Simulation summary

Calculations on tetragonal KCuVN₂ (No. 115) ((001) in-plane biaxial strain of -1.5%) with DFT-PBEsol (remark: doubtful) yield a spin polarization ratio near the Fermi energy of 8.28 % and a maximum site-projected spin moment of 0.641 μ_B. With DFT-PBE, we obtain for cubic CoTi (No. 221) a spin polarization ratio near the Fermi energy of 29.80 %. Calculations on Ba2Mn2Sb2O (P63/mmc) with DFT-PBE yield a spin polarization ratio near the Fermi energy of -22.87 % and a maximum site-projected spin moment of 4.142 μ_B. With DFT-PBEsol, we obtain for hexagonal CuIn₂SnO₆ (No. 187) (remark: doubtful) a spin polarization ratio near the Fermi energy of 58.67 %. Calculations on tetragonal YBaCuFeO₅ (No. 99) ((001) in-plane biaxial strain of -1.5%) with DFT (LDA) (remark: doubtful) yield a spin polarization ratio near the Fermi energy of -22.31 %. With DFT-PBEsol, we obtain for rhombohedral Si₂CrMo₂N₅ (No. 160) (remark: not the ground state) a spin polarization ratio near the Fermi energy of 21.74 %. With DFT-PBE, we obtain for orthorhombic CrGa₄ (No. 71) (with the lattice vectors of MoGa₄) a spin polarization ratio near the Fermi energy of 11.60 %. With DFT-PBE, we obtain for hexagonal TiCd₂ (No. 194) (with the lattice vectors of TiZn₂) a spin polarization ratio near the Fermi energy of -23.71 %. With DFT-PBE, we obtain for orthorhombic Mo₂Fe (No. 69) a spin polarization ratio near the Fermi energy of 4.45 % and a maximum site-projected spin moment of 2.207 μ_B. Calculations on rhombohedral Bi₂RuFeO₆ (No. 146) ((112̄0) in-plane biaxial strain of -3%) with DFT-PBEsol (remark: doubtful) yield a spin polarization ratio near the Fermi energy of 18.08 %. With DFT (r2SCAN), we obtain for La2RuVO6 (P4/mmm) a spin polarization ratio near the Fermi energy of -46.82 %. With WC, we obtain for KLaV2O6 (P4/mmm) (remark: doubtful) a spin polarization ratio near the Fermi energy of 36.01 %. With DFT-PBEsol, we obtain for orthorhombic CoMnP (No. 62) (remark: doubtful: differences from other cells or methods may come from unequal k-meshes, smearings or other settings) a spin polarization ratio near the Fermi energy of -15.30 %. With DFT-PBE, we obtain for trigonal MgCuZn₄O₆ (No. 156) ((0001) in-plane biaxial strain of +1.5%) (remark: doubtful) a spin polarization ratio near the Fermi energy of -34.41 %. Calculations on monoclinic Ir₂NbMoO₈ (No. 6) with DFT-PBE yield a spin polarization ratio near the Fermi energy of 27.65 %. With DFT-PBEsol, we obtain for hexagonal TiPt₆Si₆ (No. 191) (pressure: 10 GPa) a spin polarization ratio near the Fermi energy of 3.13 % and a maximum site-projected spin moment of 0.273 μ_B. With DFT-PBE, we obtain for orthorhombic IrCo₅ (No. 38) (pressure: 1.5 GPa) a spin polarization ratio near the Fermi energy of -26.27 % and a maximum site-projected spin moment of 1.761 μ_B. With optB88-vdW, we obtain for WMo2ReS8 (P3m1) (+2% biaxial strain in the (0001) plane, other dimensions held) (remark: doubtful) a spin polarization ratio near the Fermi energy of 16.29 %. Calculations on NbVO4 (Cmmm) (+0.75% uniaxial strain along [001]) with DFT-PBEsol yield a spin polarization ratio near the Fermi energy of 83.84 %, a maximum site-projected spin moment of 1.510 μ_B and a uniaxial stress (tension positive) of 1.859 GPa. Calculations on orthorhombic HfNb₂VO₈ (No. 65) (+0.8% [001] uniaxial strain) with optB86b-vdW yield a spin polarization ratio near the Fermi energy of 62.52 % and a maximum site-projected spin moment of 1.783 μ_B. Calculations on tetragonal Ba₂CuMoSe₆ (No. 87) with DFT-PBEsol yield a spin polarization ratio near the Fermi energy of 81.12 % and a maximum site-projected spin moment of 1.064 μ_B. Calculations on rhombohedral Ti₃VO₆ (No. 146) with DFT-PBEsol (remark: doubtful: the average over energy may be far from the value at the Fermi level itself, and can even change the other way) yield a spin polarization ratio near the Fermi energy of -42.86 %. With DFT-PBEsol, we obtain for tetragonal Hf₄CrN₅ (No. 87) ((001) in-plane biaxial strain of -3%) a spin polarization ratio near the Fermi energy of -1.06 % and an average of the two in-plane principal stresses (tension taken as positive) of -25.46 GPa. With DFT (LDA), we obtain for a sheet of VNbTe4 a spin polarization ratio near the Fermi energy of -3.52 % and a maximum site-projected spin moment of 0.742 μ_B.